Calculated properties

Q: What does PBE0-D3(BJ) give for the gas-phase reaction RuCpCl(CO)2 → RuCl(CO)2 + Cp?
A: The d_min(Ru-C) to the leaving ligand in the reactant is 2.208 Å, the maximum Ru-C distance to the leaving ligand in the reactant is 2.262 Å, the Σ(Wiberg-Mayer bond orders) to the leaving ligand is 1.33, the q_Bader(leaving ligand) in the reactant is -0.09 e and the De (frozen fragment geometries) is 488 kJ/mol.

Task: estimate the PBE0-D3(BJ) result for the gas-phase reaction Ru(PhEt)(tBu-dad) → Ru(tBu-dad) + PhEt (PhEt: ethylbenzene, tBu-dad: 1,4-di-tert-butyl-1,4-diazabutadiene).
Answer: d_min(Ru-C) to the leaving ligand in the reactant 2.196 Å, maximum Ru-C distance to the leaving ligand in the reactant 2.221 Å, Σ(Wiberg-Mayer bond orders) to the leaving ligand 2.01, q_Bader(leaving ligand) in the reactant -0.24 e and De (frozen fragment geometries) 363 kJ/mol